First-principles data

Formula	Symmetry	Method	Remark	Direction-averaged hole mass m_h (harmonic mean) [m_e]
Cs2PdF3I	Amm2	r2SCAN	doubtful	1.300